{"formula": "BaTi6O13", "sg": "P-1", "xc": "r²SCANh", "magnetic moment per atom [μB per atom]": 0.00}